{"compound": "Al₂Se", "space_group": "#164", "method": "r2SCAN+rVV10", "calculated density [g/cm^3]": 3.82, "signed distance to the hull of all other phases (positive above) [meV/atom]": 376, "cohesive energy per atom [eV/atom]": 3.57, "DOS at EF [per eV per atom]": 0.31}